DFT-r2SCAN predicts that BaYPt4 (space group F-43m) has a calculated band gap Eg of 0.0 eV. AM05 gives Ge2TeS3 (space group C2) a calculated band gap Eg of 1.6 eV. DFT-PBEsol gives MnAg3Se4 (space group I-42m) (spin-restricted) a calculated band gap Eg of 0.0 eV. DFT-r2SCAN gives Cs2FeSe2 (space group Ibam) a calculated band gap Eg of 1.1 eV.